formula  symmetry  method  energy of formation [eV per atom]
Cl2 Mg1 O4  P-1, triclinic  DFT-r2SCAN  -0.7
Tc2 Ti1 Zr2  I4/mmm, tetragonal  DFT (LDA)  -0.3
C1b MnCoSb  -  r²SCAN+rVV10  -0.1
Br2 I3 Li1 Na2  C2/m, monoclinic  r²SCAN+rVV10  -1.2
Sb4 Zr5  P63/mcm, hexagonal  DFT-r2SCAN  -0.8
Ba1 O4 Y2  Pnma, orthorhombic  DFT-r2SCAN  -3.6
Al1 K1 Se2  I4/mcm, tetragonal  DFT-r2SCAN  -1.3
Au1 In1 Zr6  Fm-3m, cubic  DFT-r2SCAN  -0.3
As1 Bi1 Ca1 Sr1 Zn1  Pnma, orthorhombic  DFT-HSE06  -0.9
2H-LiNbSe2  P63/mmc  optB86b-vdW  -1.1
Br6 Cs2 In1 Y1  P21/c, monoclinic  r²SCAN+rVV10  -1.9
Cu1 Li2 P1  Cmcm, orthorhombic  r²SCAN+rVV10  -0.6